{"formula": "Y3InO6", "sg": "R3", "xc": "HSEsol", "remark": "doubtful", "orientationally averaged effective hole mass (harmonic average) [mₑ]": 3.270}